{"compound": "HfO2/nitrided SiO2 on Si(001)", "system": "Si atom (bonded to 1 H at 1.48 Å and 3 Si at 2.36 to 2.41 Å; 0.5 Å into the Si from the Si/SiO2 interface at the channel's lower face) in a stack", "method": "r²SCAN ΔSCF on HSE06 geometries", "remark": "atoms' shifts narrowly missed their lab check; one small model of the interface; the frozen core made Si's shifts 12% too large in test molecules", "core-level shift (CLS) of Si 2p from its mean binding energy at interior sites of the silicon layer [eV]": 0.19}
{"compound": "adsorbed CH₃O on the (101̄5) surface of ruthenium", "system": "1.35 nm² cell", "method": "rev-vdW-DF2", "remark": "at best metastable in rev-vdW-DF2; a forced packing, past saturation", "mean energy of formation per adspecies at a surface density of 12.6 nm⁻², relative to CH₄(g), H₂O(g) and H₂(g) [eV]": 1.28}